Calculated properties

rev-vdW-DF2 run on HCl on Cl-precovered (11.0 nm⁻²) Al-terminated γ-TiAl(110), slab area 1.37 × 10⁻¹⁴ cm² per cell (remark: the surface itself rearranges; the layer rearranges into a lower form than its reference; may include a further rebuilding of the surface; the layer is metastable) finished: Cl-H bond length of the adsorbed species = 1.30 Å